- tetragonal Ca₅Tl₄Sn [No. 123]: MACE-MPA-0 (machine-learned potential) (remark: without LO-TO splitting) top optical phonon 147 cm⁻¹
- orthorhombic NbRu₄Al₃ [No. 65]: DFT-HSE06 (remark: without LO-TO splitting) top optical phonon 387 cm⁻¹